DFT results

PBEsol on HSE06 geometries run on magnesium monoxide (space group Fm-3m, No. 225), missing oxygen atom (V_O), charge +1, spin 1/2, about Oh symmetry, nucleus: Mg with 5 O at 2.01 to 2.09 Å, with the most spin, mean of 6 alike finished: e²qQ/h for ²⁵Mg = 5.62 MHz, integrated spin magnetization in the atom's Voronoi volume = 0.119 electrons